Computed values

Within SevenNet-l3i5 (machine-learned potential), a V_Ge^0 center in TiYGe (I4/mmm) (30-site supercell, all Δμ = 0 relative to the elemental phases) is found to have a defect formation energy of 3.1 eV.
Within r²SCAN+SOC, a V_Zn^0 center (site 2 of 2) in Zn4AgPd5 (P4/mmm) (40-site supercell, all Δμ = 0 relative to the elemental phases) (remark: doubtful: it includes the strain energy of another functional's geometry) is found to have a defect formation energy of 1.8 eV.
Within LDA, a V_Ga^0 center (site 2 of 4) in Ga9AgY2 (P4/mmm) (24-site supercell, all Δμ = 0 relative to the elemental phases) (remark: doubtful: it includes the strain energy of another functional's geometry) is found to have a defect formation energy of 1.2 eV.
A V_Te^0 center (site 7 of 9) in a sheet of InBi3Sb2Te9 (30-site supercell, all Δμ = 0 relative to the elemental phases) was studied in GGA-PBEsol, where its defect formation energy equals 1.2 eV.